r2SCAN+rVV10 run on BaSrOTe (P4/nmm) finished: magnitude of the Sr quadrupole coupling constant = 75.7 MHz, highest zero-field quadrupole resonance frequency of the Sr nuclei = 12.6 MHz, principal EFG component Vzz at the O site = -2.01 ×10²¹ V/m², EFG asymmetry parameter η at the O site = 0.00, magnitude of the O quadrupole coupling constant = 1.25 MHz, highest zero-field quadrupole resonance frequency of the O nuclei = 0.374 MHz
r2SCAN run on monoclinic TiPt6Cu3 (P2_1/m, monoclinic) finished: enthalpy of formation = -0.44 eV atom⁻¹
r2SCAN+U+rVV10 run on TlAg2MoBr8 (P-1) finished: CBM effective mass = 1.90 m₀
r2SCAN run on cubic VRuRhGa (F-43m, cubic) finished: partial DOS of V 3d states at EF per eV and V atom = 2.48, partial DOS of Ru 4d states at EF per eV and Ru atom = 0.41, partial DOS of Rh 4d states at EF per eV and Rh atom = 0.70, partial DOS of Ga 4s states at EF per eV and Ga atom = 0.043, partial DOS of Ga 4p states at EF per eV and Ga atom = 0.039
r2SCAN+rVV10 run on triclinic Y6RhBr10 (P-1, triclinic) finished: spontaneous magnetization = 0.022 T
r2SCAN+rVV10 run on monoclinic C3H6IN3S2 (C2/c, monoclinic) finished: calculated lowest direct energy gap with spin–orbit effects = 2.60 eV
r2SCAN run on Sc2Ru3Cu (R-3m) finished: Ru–Cu nearest-neighbor distance = 2.55 Å, Sc–Ru nearest-neighbor distance = 2.98 Å
r2SCAN shifted to the HSE06 gap run on monoclinic DyP5 (P2_1/m, monoclinic) (remark: 4f levels left out) finished: calculated blueshift of the absorption onset from the bandgap = 0.72 eV, threshold energy for direct absorption of 10 per micrometer = 2.30 eV, α_direct at λ = 589 nm = 7.8 per μm, ideal solar cell efficiency for a 0.5 μm thick absorber with direct absorption only = 10.8 %